DFT results

Within r2SCAN meta-GGA, AuAg₅ (P4/mmm, No. 123) is found to have a density of states within about 0.2 eV of the Fermi level of 0.265 states/eV per atom, a Drude plasma energy (mean over directions) of 8.896 eV, a Drude plasma energy (in the basal plane) of 9.237 eV, a Drude plasma energy (along c) of 8.170 eV, a resistivity times mean free path, ρλ (mean over directions) of 8.867 10⁻¹⁶ Ω m² and a resistivity times mean free path, ρλ (in the basal plane) of 8.196 10⁻¹⁶ Ω m².
Within rev-vdW-DF2, SrWO₄ (Cmc2₁, No. 36) (remark: doubtful: it includes the strain energy of another functional's geometry) is found to have an energy relative to the I41/a structure of 72.52 meV/atom.
WNb4 (C2/m) was studied in DFT (PBEsol), where its density of states within about 0.2 eV of the Fermi level equals 1.172 states/eV per atom.
La2OCl (R-3m) was studied in DFT (PBEsol), where its calculated band gap equals 0.00 eV.
Within rev-vdW-DF2, LaNiAuGa (R3m) is found to have a calculated band gap of 0.00 eV.
Within AM05, La₂Zn₂AsSbO₂ (P4mm, No. 99) is found to have a volume of 19.6 Å³/atom.
Mg2Zn3SeTe4 (R3m) was studied in r2SCAN meta-GGA, where its hole mass (harmonic mean over directions) equals 0.322 m_e.
CrB-type YSi was studied in r2SCAN+SOC, where its volume equals 21.7 Å³/atom.
LaAgPt2Al2 (Cccm) was studied in HSE06 hybrid DFT, where its lowest optical phonon at the zone centre (negative if imaginary) equals 10.17 cm⁻¹.
SiHF₃ (Cmc2₁, No. 36) (at p = 3 GPa) was studied in HSE06+D3, where its longest distance from H to its first shell of neighbours equals 1.445 Å and its change in volume equals -23.82 %.
Ca7Be (P-6m2) was studied in DFT-LDA (remark: doubtful: it includes the strain energy of another functional's geometry), where its energy of mixing from Be and Ca in the P63/mmc structure equals 246.5 meV/atom.
Within HSE06 hybrid DFT, Ti₅MoCo₄ (P4/mmm, No. 123) (biaxially strained by +0.75% in the (110) plane) is found to have a volume of 13.5 Å³/atom.
Within DFT (PBEsol), Cs₂TlVSe₄ (I-42m, No. 121) (-1.5% axial strain in the [110] direction) is found to have a lowest optical phonon at the zone centre (negative if imaginary) of 31.64 cm⁻¹.
Within DFT (PBEsol), Pt₂Au (I4/mmm, No. 139) is found to have a density of states within about 0.2 eV of the Fermi level of 1.270 states/eV per atom, a mean Fermi velocity of 3.627 10⁵ m/s, a Drude plasma energy (mean over directions) of 6.347 eV, a Drude plasma energy (in the basal plane) of 6.614 eV, a Drude plasma energy (along c) of 5.776 eV and a resistivity times mean free path, ρλ (mean over directions) of 6.216 10⁻¹⁶ Ω m².
WMo₂Ni (I4/mmm, No. 139) was studied in PET-OMat-S (machine-learned potential), where its energy of formation equals 0.19 eV/atom.
Within GW (G₀W₀@r2SCAN), YAgSe₂ (P-42₁m, No. 113) is found to have a calculated band gap of 1.89 eV.